titanium monosilicide in Pnma, orthorhombic, $\mathrm{Al_{i}}$; PBEsol on r²SCAN geometries (remark: not checked against measurements; it pushes an atom of Si off its site); dissolution energy of Al, referenced to bulk Al 4.19 eV